With r²SCAN+D3(BJ), we obtain for In₄AlGaTe₂Se₄ [Cm, no. 8] a hole eff. mass (directional harmonic avg.) of 0.260 m0 and a mixing energy relative to In₂GaTeSe₂ and In₂AlTeSe₂ in the Cm structure of 7.046 meV atom⁻¹.

Calculations on InGaAl6Sb8 [Cm] with DFT (LDA) yield a hole eff. mass (directional harmonic avg.) of 0.139 m0.

Calculations on Ge₄Sn₂STe₅ [Cm, no. 8] with HISS (remark: doubtful: the cells may differ in a second way, such as a distortion that only some of them made, so their differences needn't come from the stated change) yield a hole eff. mass (directional harmonic avg.) of 0.321 m0.

Calculations on CsIBrF [I4/mmm] with DFT-r2SCAN (remark: doubtful) yield a hole eff. mass (directional harmonic avg.) of 1.740 m0.

With DFT (LDA), we obtain for Mg4TeSeCl4 [C2/m] (remark: doubtful) a hole eff. mass (directional harmonic avg.) of 0.372 m0.

Calculations on In6TaVO8 [Pmm2] with DFT-r2SCAN yield a hole eff. mass (directional harmonic avg.) of 0.512 m0.

With DFT-r2SCAN, we obtain for NaLiBe₂As₂ [P3̄m1, no. 164] a hole eff. mass (directional harmonic avg.) of 0.358 m0.

Calculations on OsHBrCl₅ [Cm, no. 8] with r²SCAN+D3(BJ) (remark: doubtful) yield a hole eff. mass (directional harmonic avg.) of 2.097 m0.

With r²SCAN+D3(BJ), we obtain for a sheet of SbAt3 [R-3] (1 layer) a hole eff. mass (directional harmonic avg.) of 1.089 m0.

Calculations on Al₃B₂P₄As [Cm, no. 8] with DFT-PBEsol (remark: doubtful) yield a hole eff. mass (directional harmonic avg.) of 0.408 m0.

Calculations on a sheet of HfTeSe4 [C2/m] (2 layers) with DFT (LDA) yield a hole eff. mass (directional harmonic avg.) of 0.204 m0.

Calculations on AlIn2Se3 [P1] with vdW-DF-C09 yield a hole eff. mass (directional harmonic avg.) of 0.300 m0.

With rev-vdW-DF2, we obtain for K₂PbSnAs₂ [P3m1, no. 156] a hole eff. mass (directional harmonic avg.) of 0.321 m0.

With MS1, we obtain for ZrCuGaSe3 [Cmcm] (remark: doubtful) a hole eff. mass (directional harmonic avg.) of 0.304 m0.

With DFT-r2SCAN, we obtain for YMn3Al3GaO12 [R-3] (remark: not the ground state) a hole eff. mass (directional harmonic avg.) of 3.329 m0, an isotropic shear modulus μ (Hill approximation) of 136.8 GPa, a Young's modulus E in the Hill approximation of 342.4 GPa, a largest local magnetic moment (spin contribution) of 3.471 μ_B, a mixing energy relative to YMn₃Al₄O₁₂ and YMn₃Ga₄O₁₂ in the Im3̄ structure of 2.911 meV atom⁻¹ and a Poisson's ratio (Hill) of 0.251.

Calculations on BaPb₂SrO₄ [Cmmm, no. 65] with r²SCAN+rVV10 (remark: doubtful) yield a hole eff. mass (directional harmonic avg.) of 0.163 m0.

Calculations on Mg₂HfTi₃O₁₀ [Cm, no. 8] with DFT-PBEsol (remark: doubtful) yield a hole eff. mass (directional harmonic avg.) of 1.068 m0.

With DFT-r2SCAN, we obtain for Ag₂HgSeI₂ [Cmc2₁, no. 36] a hole eff. mass (directional harmonic avg.) of 2.048 m0, an isotropic shear modulus μ (Hill approximation) of 5.79 GPa, a Young's modulus E in the Hill approximation of 16.03 GPa, a Poisson's ratio (Hill) of 0.385, an aggregate compressional wave velocity V_P of 2.220 km/s and a transverse acoustic velocity v_T in polycrystalline form of 0.961 km/s.

Calculations on RbLi2YCl6 [R-3] with rev-vdW-DF2 (remark: doubtful) yield a hole eff. mass (directional harmonic avg.) of 1.677 m0.

With AM05, we obtain for Cs₂Rb₄Au₆Sb₃As [Pm, no. 6] (remark: doubtful) a hole eff. mass (directional harmonic avg.) of 0.570 m0.

With DFT-r2SCAN, we obtain for InBiTe2 [R3m] a hole eff. mass (directional harmonic avg.) of 0.241 m0.

With DFT-r2SCAN, we obtain for Au₂Rh₂Ge₂Se₅S₃ [Cm, no. 8] a hole eff. mass (directional harmonic avg.) of 0.451 m0 and a mixing energy relative to AuRhGeS₄ and AuRhGeSe₄ in the Imma structure of 5.914 meV atom⁻¹.

Calculations on In₃Ga₃P₂SbAs₃ [P1, no. 1] with DFT-r2SCAN yield a hole eff. mass (directional harmonic avg.) of 0.084 m0 and a mixing energy relative to In₃Ga₃P₂Sb₄ and In₃Ga₃P₂As₄ in the C222 structure of 8.981 meV atom⁻¹.

Calculations on Ga5PAs3Sb [Imm2] with SCAN+rVV10 yield a hole eff. mass (directional harmonic avg.) of 0.086 m0.